DFT results

O at the asymmetric 35.4° grain boundary (1 -4 1)/(-11 -4 5) (Σ27) in bcc Mo, lowest-energy decoration found, 1.58 solute atoms per nm² | RPBE (remark: not checked against measurements; the solute changed the boundary's structure) | mean segregation energy per solute atom from the most favorable site in bulk Mo, negative if bound: -2.55 eV